{"compound": "CuAgSiSe₃", "space_group": "No. 4", "method": "LDA", "remark": "doubtful: it includes the strain energy of another functional's geometry", "mixing energy relative to Cu₂SiSe₃ and Ag₂SiSe₃ in the Cmc21 structure [meV per atom]": 1.264}